Simulation summary

Within r2SCAN+D4, a neutral Mg-on-Ca antisite in C14 CaMg2 (36-atom cell, Mg-rich) (remark: doubtful: it includes the strain energy of another functional's geometry) is found to have a formation energy of 0.20 eV.
Within PET-MAD-S 1.6+D3(BJ) (machine-learned potential), Mo1 O10 Si1 V2 (space group P-4) is found to have a shear modulus (Hill average) of 39.92 GPa, a Young's modulus (Hill average) of 90.91 GPa, an elastic constant C11 of 150.1 GPa, an elastic constant C12 of 1.93 GPa, an elastic constant C13 of 19.12 GPa and an elastic constant C33 of 44.48 GPa.